DFT results

ωB97M-V/SMD//B3LYP-D4 gives the second intermediate species in Si–N bond rupture via HF attack on Si(NHSiH₃)₂(NH₂)-NH₂ (a molecular model of silicon nitride) in water (3 further explicit waters, etchant at 1 mol/L, associative path; at this point: adduct) a Wiberg bond index (WBI) for the Si-N bond to the departing group of 0.43, an intrinsic atomic orbital (IAO) charge on the Si center of 1.76 e, an IAO partial charge of the leaving nitrogen atom of -0.78 e and a Wiberg bond order of the new Si–F bond of 0.45.
PBE0-D3(BJ)//ωB97X-D3(BJ) predicts that the gas-phase dissociation AlH2(OSiMe3) → AlH2 + OSiMe3 (remark: not checked against measurements) has a bond dissociation energy at 0 K of 5.51 eV.
rev-vdW-DF2 gives MoBr₂ adsorbate on Mo₃Si(110), Si-terminated a minimum bond length from adsorbed-species molybdenum to surface silicon of 2.45 Å, a nearest-neighbor distance from adsorbate Mo to surface Mo of 2.51 Å, a minimum bond length from adsorbed-species bromine to surface molybdenum of 2.76 Å and a d(Mo–Br) in the adsorbate of 2.56 Å.
DFT-r2SCAN predicts that the asymmetric Σ3 [11̄0] tilt grain boundary with (331)/(5 5 11) boundary planes in fcc Ir (remark: this method missed its lab check) has a grain boundary energy per unit area of 0.857 J/m^2 and an excess volume per unit interface area of 0.17 Å.
B2GP-PLYP-D3(BJ)//ωB97X-D3(BJ) gives the gas-phase dissociation MoOCl(OMe) → MoO(OMe) + Cl (remark: not checked against measurements) a bond dissociation energy at 0 K of 4.35 eV.
LAK on r²SCAN geometries predicts that a Zn atom (bonded to 4 O and 1 H; to 4 O without the defect; 1.89 Å from the defect) at an O vacancy holding one H (charge +1; as H on metal; the missing O was bonded to 2 Ga and 1 Zn; nearest metals Zn at 1.9 Å, Ga at 1.9 Å, Ga at 1.9 Å, Ga at 3.2 Å and Ga at 3.4 Å) in amorphous In-Ga-Zn oxide (In:Ga:Zn = 1:1:4) (remark: such values missed their lab check; a learned potential made the glass) has a C_Q (e²qQ/h) of ⁶⁷Zn of -15.8 MHz.
DD-RSH-CAM predicts that a Cd substitutional in Si (remark: unreliable, as a larger cell changes the relaxation energy greatly) has a mean phonon energy ħω for hole capture at q = -1 of 46 meV.
DFT-PBEsol predicts that Si in an interstitial position in Ge (electrically neutral) (remark: from a small supercell, whose images affect the defect strongly; the host's gap nearly or wholly closes in this functional) has an on-site force constant of Si along the softest direction of 4.7 eV/Å², an on-site IFC of Si (intermediate axis) of 6.4 eV/Å² and a largest eigenvalue of the on-site force-constant matrix of Si of 10.1 eV/Å².
DFT-r2SCAN predicts that an In atom (bonded to 6 O; 3.20 Å from the defect) at interstitial H (charge -1; as H on metal; nearest metals Ga at 1.6 Å, Zn at 2.9 Å, Ga at 3.2 Å, In at 3.2 Å and Ga at 3.3 Å) in amorphous InGaZnO4 (remark: not checked against measurements; a learned potential made the glass; usually not the lowest form at this charge; without the cell's charged background, about 0.2 eV higher per unit of positive charge; with the core hole its sign may differ) has an In 1s XPS binding energy shift (initial-state approximation) referenced to the mean of all In sites in the defect-free film of 0.07 eV and an initial-state In 1s core-level binding energy shift relative to the same atom in the defect-free structure of -0.09 eV.
DFT-r2SCAN gives the C–H complex (Cᵢ–Hᵢ) in 4H-CSi (4H polytype, charge -1, C1 symmetry, local vibrational mode: the 4th highest of 7 found about its light atoms, a bend or wag of H across its bond to C) (remark: further local modes may be missing) a kinetic energy distribution (KED) fraction for the H atom in the defect of 0.85, a proportion of the vibrational mode's kinetic energy localised on one carbon atom 1.46 Å from the defect's carbon of 0.04 and an angle of the mode eigenvector to the crystallographic c axis at the defect's hydrogen atom of 71 degrees.
BEEF-vdW on rescaled rev-vdW-DF2 geometries predicts that the IrAl(110) slab with one Ge atom substituted at the Al site 2.2 Å below its Al/Ir-terminated surface (remark: the same calculation in rev-vdW-DF2 missed its lab check on pure metals) has a Ge_Al defect formation energy with chemical potentials from solid Ge and solid Al of 1.77 eV and an impurity segregation energy, E(this site) − E(same site type 4.4 Å deep) of -0.37 eV.
r²SCAN + a Boltzmann size-effect model gives NiAs-type BiPt ((112̄0) surface orientation, [0001] transport direction, no grain boundaries, purely diffuse surface scattering) (remark: not checked against measurements; its bulk resistivity comes from a calculation that missed its lab check) a resistivity at 295 K for a film thickness of 5 nm of 30.9 μΩ·cm, a resistivity at 295 K for a film thickness of 10 nm of 22.6 μΩ·cm and a resistivity at 295 K for a film thickness of 20 nm of 18.1 μΩ·cm.
r²SCAN-D4/SMD//B3LYP-D4 predicts that SiH₂-Si bond hydrolysis on model Si(100) (edge of a Si10 cage, H caps, water as reactant and solvent) (in neat water with 3 additional explicit waters, direct route without adduct formation) (remark: this method missed its lab check; no saddle was found, so a constrained structure stands in for it) has a Gibbs energy of the first transition state relative to the separated reactants (Si-O forms, Si-Si breaks and 2 H transfers, 25 °C) of 120.3 kJ/mol.
r²SCAN+rVV10//rev-vdW-DF2 gives the reaction Mo(cyclo[C(CH2CH2)CHCHCHCH])* → Mo* + cyclo[C(CH2CH2)CHCHCHCH]* on Mo(110) (remark: this method puts whole depositions too far uphill) a reaction energy with each species adsorbed separately of -0.10 eV.
optB88-vdW//r²SCAN+rVV10 predicts that the reaction [C5H4N]* + Hf(OtBu)4 → OtBu* + [C5H4N]Hf(OtBu)3* (Hf(OtBu)4 = tetrakis(tert-butoxo)hafnium) at a full inhibitor layer of pyridine (bound by pyridine → C5H4N* + ½ H2; 4.7 per nm²), less one molecule per cell, on clean Cu(111) surface (lateral cell area: 1.48 nm²) (remark: not checked against measurements; a surface atom is drawn up, over an unknown barrier; from a constrained structure, not a true saddle) has a ΔE‡ relative to the separated reactants of 1.64 eV and an activation barrier from the adsorbed state of 2.89 eV.
DFT-HSE06 gives C replacing O in low quartz (O₂Si) (charge-state-specific ground-state geometry) (remark: not checked against measurements) a lowest of the three principal elastic dipole components, charge -2, Fermi level pinned to the VBM (positive = lattice dilation) of -4.1 eV, a P2 (principal elastic dipole components ordered P1 ≤ P2 ≤ P3, positive = expansive), q = -2, EF = E_VBM of 0.9 eV and a maximum eigenvalue of the elastic dipole tensor Pij for q = -2 and EF = E_VBM (positive = expansive) of 4.6 eV.